DFT results

Zn$_3$SiGe$_2$N$_6$ [C2/m], neutral $\mathrm{Va_{Zn}}$ (site 2 of 2), relative to the pure elements, supercell of 36 atoms
functional: LDA
remark: doubtful: it includes the strain energy of another functional's geometry
defect formation enthalpy ΔH$_f$: 2.16 eV

YSc5N6 [P-3m1], neutral Sc vacancy (site 2 of 3), 36-atom cell, from the pure elements
functional: MACE-MPA-0 (machine-learned potential)
defect formation enthalpy ΔH$_f$: 8.08 eV

NbTaO$_5$ [P2$_1$/m], neutral $\mathrm{Va_{O}}$ (site 4 of 4), relative to the pure elements, supercell of 28 atoms
functional: SevenNet-l3i5 (machine-learned potential)
defect formation enthalpy ΔH$_f$: 5.12 eV

M'-YTaO4 [P2/c], neutral H interstitial, 24-atom cell, from the pure elements
functional: r2SCAN
remark: doubtful: it includes the strain energy of another functional's geometry
defect formation enthalpy ΔH$_f$: 2.30 eV

GaBPAs [R3m], neutral Ga-on-As antisite, 28-atom cell, from the pure elements
functional: PET-OMat-S (machine-learned potential)
defect formation enthalpy ΔH$_f$: 0.77 eV

Cu6SnGe [Pmm2], neutral Sn-on-Ge antisite, 32-atom cell, from the pure elements
functional: SevenNet-l3i5 (machine-learned potential)
defect formation enthalpy ΔH$_f$: 0.04 eV

Pt$_2$Si$_3$ [P6$_3$/mmc], neutral $\mathrm{H_{i}}$, supercell size: 30 atoms, chemical potential limit: Pt-rich
functional: PBE
remark: doubtful: it includes the strain energy of another functional's geometry
defect formation enthalpy ΔH$_f$: 1.12 eV

TaNbCN [R3m], neutral C vacancy, 28-atom cell, from the pure elements
functional: PET-OMat-S (machine-learned potential)
defect formation enthalpy ΔH$_f$: 0.86 eV